Calculated properties

r2SCAN on r2SCAN+rVV10 geometries gives a surface Hf atom (bonded to 7 O, and to O of the adsorbate; 2.5 Å below the adsorbate-free surface's top heavy atom) beside intact adsorbed Si(OEt)4 on a-HfO2 functionalized with OH at 6.7 groups/nm² (θ = 0.84 nm⁻²) (remark: one small patch, and a learned potential made the glass; a bond of the surface opens) a Hf Bader charge (ground state) of 2.67 e and a final-state Bader charge of Hf, including the core-hole charge of 2.82 e.